Computed values

r2SCAN gives CsPO2S [P21/c] an electron density of states mass of 0.45 m_e, an effective density of conduction states at 300 K of 7.6e+18 per cm³, a distance to the next conduction band of 0.37 eV, a hole mass of 45 m_e, a hole density of states mass of 16 m_e and an effective density of valence states at 300 K of 1.6e+21 per cm³.
r2SCAN gives MgZnSeS [#160] a field gradient Vzz (Mg) of 0.39 ×10²¹ V/m², a field gradient's asymmetry (Mg) of 0.00, a quadrupole coupling size (Mg) of 1.89 MHz, a highest NQR line (Mg) of 0.567 MHz, a field gradient Vzz (Zn) of -0.85 ×10²¹ V/m² and a field gradient's asymmetry (Zn) of 0.00.